IrNiCu2 (C2/m) by PET-OMat-S (machine-learned potential) → isotropic shear modulus μ (Hill approximation) 76.73 GPa, polycrystalline Young's modulus (Hill) 203.5 GPa, Hill-averaged Poisson ratio 0.326, longitudinal wave velocity of the polycrystalline aggregate 4.837 km s⁻¹, polycrystalline transverse sound velocity 2.456 km s⁻¹, θ_D from elastic constants 354.7 K
RbNbO3 (R3m), on the lattice of KNbO3 by DFT-r2SCAN → isotropic shear modulus μ (Hill approximation) 54.04 GPa, polycrystalline Young's modulus (Hill) 144.5 GPa, elastic stiffness coefficient c11 273.4 GPa, elastic stiffness coefficient c12 103.7 GPa, elastic stiffness coefficient c13 75.13 GPa
Mn3Co5 (Pmm2) by MACE-MPA-0 (machine-learned potential) → isotropic shear modulus μ (Hill approximation) 93.99 GPa, polycrystalline Young's modulus (Hill) 221.0 GPa, Hill-averaged Poisson ratio 0.176, longitudinal wave velocity of the polycrystalline aggregate 5.182 km s⁻¹, polycrystalline transverse sound velocity 3.250 km s⁻¹, θ_D from elastic constants 483.3 K
Tl2TeS4 (C2/m) by rev-vdW-DF2 → isotropic shear modulus μ (Hill approximation) 10.11 GPa, polycrystalline Young's modulus (Hill) 25.95 GPa, Hill-averaged Poisson ratio 0.284
Pt3PdGe4 (Pm), on the lattice of Pt3NiGe4 by PET-OMat-S (machine-learned potential) → isotropic shear modulus μ (Hill approximation) 51.53 GPa, polycrystalline Young's modulus (Hill) 140.2 GPa, Hill-averaged Poisson ratio 0.361, longitudinal wave velocity of the polycrystalline aggregate 4.320 km s⁻¹, polycrystalline transverse sound velocity 2.017 km s⁻¹, θ_D from elastic constants 267.8 K
PtCu15 (P-6m2) by EAM (force field) → isotropic shear modulus μ (Hill approximation) 47.08 GPa, polycrystalline Young's modulus (Hill) 125.0 GPa, elastic stiffness coefficient c11 202.6 GPa, elastic stiffness coefficient c12 105.1 GPa, elastic stiffness coefficient c13 58.77 GPa, elastic stiffness coefficient c33 238.7 GPa
KNaSrCaI6 (R3) by MACE-MPA-0 (machine-learned potential) → isotropic shear modulus μ (Hill approximation) 5.14 GPa, polycrystalline Young's modulus (Hill) 13.77 GPa, elastic stiffness coefficient c11 20.42 GPa, elastic stiffness coefficient c12 10.72 GPa, elastic stiffness coefficient c13 11.67 GPa, elastic stiffness coefficient c33 19.18 GPa
PbHg5Se6 (C2/m) by DFT-PBEsol → isotropic shear modulus μ (Hill approximation) 21.60 GPa, polycrystalline Young's modulus (Hill) 58.33 GPa, Hill-averaged Poisson ratio 0.350, longitudinal wave velocity of the polycrystalline aggregate 3.084 km s⁻¹, polycrystalline transverse sound velocity 1.481 km s⁻¹, θ_D from elastic constants 172.7 K
Rh6AgAuZn4 (I4/mmm) by PET-OMat-S (machine-learned potential) → isotropic shear modulus μ (Hill approximation) 56.11 GPa, polycrystalline Young's modulus (Hill) 150.8 GPa, elastic stiffness coefficient c11 256.7 GPa, elastic stiffness coefficient c12 74.69 GPa, elastic stiffness coefficient c13 147.3 GPa, elastic stiffness coefficient c33 194.7 GPa
VMnFeGa (P4222) by SevenNet-0 (machine-learned potential) → isotropic shear modulus μ (Hill approximation) 44.42 GPa, polycrystalline Young's modulus (Hill) 123.1 GPa, ω_max(Γ) of the simulation cell 263.6 cm^-1, energy relative to the ordered F-43m structure -19.90 meV atom⁻¹, Hill-averaged Poisson ratio 0.385, longitudinal wave velocity of the polycrystalline aggregate 5.433 km s⁻¹
RhCu7 (Fm-3m) by PET-MAD-S 1.6 (machine-learned potential) → isotropic shear modulus μ (Hill approximation) 61.38 GPa, polycrystalline Young's modulus (Hill) 162.2 GPa, elastic stiffness coefficient c11 195.3 GPa, elastic stiffness coefficient c12 128.8 GPa, elastic stiffness coefficient c44 92.45 GPa, Hill-averaged Poisson ratio 0.321
MnTiVS4 (Cm) by PET-OMat-S (machine-learned potential) → isotropic shear modulus μ (Hill approximation) 55.78 GPa, polycrystalline Young's modulus (Hill) 113.5 GPa, Hill-averaged Poisson ratio 0.017, longitudinal wave velocity of the polycrystalline aggregate 5.172 km s⁻¹, polycrystalline transverse sound velocity 3.625 km s⁻¹, θ_D from elastic constants 467.4 K
NbNi7 (Fm-3m) by MACE-MPA-0 (machine-learned potential) → isotropic shear modulus μ (Hill approximation) 88.82 GPa, polycrystalline Young's modulus (Hill) 234.3 GPa, elastic stiffness coefficient c11 287.1 GPa, elastic stiffness coefficient c12 180.5 GPa, elastic stiffness coefficient c44 125.0 GPa, Hill-averaged Poisson ratio 0.319
Ca4RhSn3 (Pmm2) by SevenNet-l3i5 (machine-learned potential) → isotropic shear modulus μ (Hill approximation) 14.71 GPa, polycrystalline Young's modulus (Hill) 38.96 GPa, Hill-averaged Poisson ratio 0.324, longitudinal wave velocity of the polycrystalline aggregate 3.570 km s⁻¹, polycrystalline transverse sound velocity 1.821 km s⁻¹, θ_D from elastic constants 197.8 K
Cd4SeSTe2 (Aem2) by DFT-PBEsol → isotropic shear modulus μ (Hill approximation) 15.15 GPa, polycrystalline Young's modulus (Hill) 41.15 GPa, Hill-averaged Poisson ratio 0.358, longitudinal wave velocity of the polycrystalline aggregate 3.490 km s⁻¹, polycrystalline transverse sound velocity 1.641 km s⁻¹
SrNbB4 (P6/mmm) by PET-OMat-S (machine-learned potential) → isotropic shear modulus μ (Hill approximation) 160.9 GPa, polycrystalline Young's modulus (Hill) 374.4 GPa, elastic stiffness coefficient c11 437.9 GPa, elastic stiffness coefficient c12 35.05 GPa, elastic stiffness coefficient c13 106.2 GPa, elastic stiffness coefficient c33 303.2 GPa
InAl3P3As (P3m1) by MACE-MPA-0 (machine-learned potential) → isotropic shear modulus μ (Hill approximation) 36.89 GPa, polycrystalline Young's modulus (Hill) 96.19 GPa, elastic stiffness coefficient c11 135.3 GPa, elastic stiffness coefficient c12 64.57 GPa, elastic stiffness coefficient c13 44.54 GPa, elastic stiffness coefficient c33 156.7 GPa
CsBaP (P4/nmm) by MACE-MPA-0 (machine-learned potential) → isotropic shear modulus μ (Hill approximation) 10.29 GPa, polycrystalline Young's modulus (Hill) 25.55 GPa, elastic stiffness coefficient c11 28.63 GPa, elastic stiffness coefficient c12 5.20 GPa, elastic stiffness coefficient c13 10.72 GPa, elastic stiffness coefficient c33 42.09 GPa
PtCoGeSi (Pm) by SevenNet-0 (machine-learned potential) → isotropic shear modulus μ (Hill approximation) 40.62 GPa, polycrystalline Young's modulus (Hill) 112.0 GPa, Hill-averaged Poisson ratio 0.379, longitudinal wave velocity of the polycrystalline aggregate 4.464 km s⁻¹, polycrystalline transverse sound velocity 1.970 km s⁻¹, θ_D from elastic constants 274.2 K
Cr2TaMoC4 (Pmm2) by MACE-MPA-0 (machine-learned potential) → isotropic shear modulus μ (Hill approximation) 137.2 GPa, polycrystalline Young's modulus (Hill) 360.0 GPa, Hill-averaged Poisson ratio 0.313, longitudinal wave velocity of the polycrystalline aggregate 7.405 km s⁻¹, polycrystalline transverse sound velocity 3.867 km s⁻¹, θ_D from elastic constants 603.8 K
Mn3CrCoGe3 (P6322) by MACE-MPA-0 (machine-learned potential) → isotropic shear modulus μ (Hill approximation) 55.41 GPa, polycrystalline Young's modulus (Hill) 142.9 GPa, elastic stiffness coefficient c11 195.2 GPa, elastic stiffness coefficient c12 92.17 GPa, elastic stiffness coefficient c13 53.04 GPa, elastic stiffness coefficient c33 230.2 GPa
CsNaCd2Sb2 (P-3m1) by PET-MAD-S 1.6 (machine-learned potential) → isotropic shear modulus μ (Hill approximation) 14.87 GPa, polycrystalline Young's modulus (Hill) 36.90 GPa, elastic stiffness coefficient c11 58.64 GPa, elastic stiffness coefficient c12 16.55 GPa, elastic stiffness coefficient c13 13.61 GPa, elastic stiffness coefficient c33 26.07 GPa
CaCoRuGe2 (F222), atomic ordering with F222 symmetry by SevenNet-0 (machine-learned potential) → isotropic shear modulus μ (Hill approximation) 30.73 GPa, polycrystalline Young's modulus (Hill) 82.97 GPa, ω_max(Γ) of the simulation cell 258.0 cm^-1, energy relative to the ordered I-4m2 structure 0.534 meV atom⁻¹, Hill-averaged Poisson ratio 0.350, longitudinal wave velocity of the polycrystalline aggregate 4.521 km s⁻¹
Mg4ScAlO7 (P63/mmc) by rigid-ion Morse (force field) → isotropic shear modulus μ (Hill approximation) 48.49 GPa, polycrystalline Young's modulus (Hill) 131.5 GPa, elastic stiffness coefficient c11 220.9 GPa, elastic stiffness coefficient c12 131.8 GPa, elastic stiffness coefficient c13 101.3 GPa, elastic stiffness coefficient c33 262.0 GPa
C14H4Cl6N4 (P-1) by PET-MAD-S 1.6+D3(BJ) (machine-learned potential) → isotropic shear modulus μ (Hill approximation) 6.52 GPa, polycrystalline Young's modulus (Hill) 16.36 GPa, Hill-averaged Poisson ratio 0.255
BaYCu2Si2 (P-3m1) by PET-OMat-S (machine-learned potential) → isotropic shear modulus μ (Hill approximation) 23.67 GPa, polycrystalline Young's modulus (Hill) 62.90 GPa, elastic stiffness coefficient c11 123.3 GPa, elastic stiffness coefficient c12 28.49 GPa, elastic stiffness coefficient c13 58.68 GPa, elastic stiffness coefficient c33 56.53 GPa
AuAgZn2 (Fm-3m) by MACE-MPA-0 (machine-learned potential) → isotropic shear modulus μ (Hill approximation) 18.63 GPa, polycrystalline Young's modulus (Hill) 52.69 GPa, elastic stiffness coefficient c11 107.5 GPa, elastic stiffness coefficient c12 100.1 GPa, elastic stiffness coefficient c44 45.77 GPa, Hill-averaged Poisson ratio 0.414
CrMnCo4Al2 (P4/mmm) by DFT-PBEsol → isotropic shear modulus μ (Hill approximation) 101.5 GPa, polycrystalline Young's modulus (Hill) 263.6 GPa, elastic stiffness coefficient c11 393.7 GPa, elastic stiffness coefficient c12 81.13 GPa, elastic stiffness coefficient c13 180.6 GPa, elastic stiffness coefficient c33 289.4 GPa
ordered Mg0.5Hg0.5O (Pmmn) by SevenNet-l3i5 (machine-learned potential) → isotropic shear modulus μ (Hill approximation) 29.42 GPa, polycrystalline Young's modulus (Hill) 80.29 GPa, Hill-averaged Poisson ratio 0.364, longitudinal wave velocity of the polycrystalline aggregate 4.062 km s⁻¹, polycrystalline transverse sound velocity 1.876 km s⁻¹, θ_D from elastic constants 269.3 K
CdGaSbTe (R3m) by PET-OMAD-S (machine-learned potential) → isotropic shear modulus μ (Hill approximation) 20.84 GPa, polycrystalline Young's modulus (Hill) 53.53 GPa, elastic stiffness coefficient c11 71.16 GPa, elastic stiffness coefficient c12 24.26 GPa, elastic stiffness coefficient c13 24.86 GPa, elastic stiffness coefficient c33 82.84 GPa
Sc9In2GaN3 (P-3m1) by PET-OMat-S (machine-learned potential) → isotropic shear modulus μ (Hill approximation) 84.60 GPa, polycrystalline Young's modulus (Hill) 200.4 GPa, elastic stiffness coefficient c11 220.1 GPa, elastic stiffness coefficient c12 49.98 GPa, elastic stiffness coefficient c13 48.43 GPa, elastic stiffness coefficient c33 219.9 GPa
SrCa3O12 (C2) by SevenNet-l3i5 (machine-learned potential) → isotropic shear modulus μ (Hill approximation) 23.27 GPa, polycrystalline Young's modulus (Hill) 62.57 GPa, Hill-averaged Poisson ratio 0.345, longitudinal wave velocity of the polycrystalline aggregate 5.656 km s⁻¹, polycrystalline transverse sound velocity 2.753 km s⁻¹, θ_D from elastic constants 386.6 K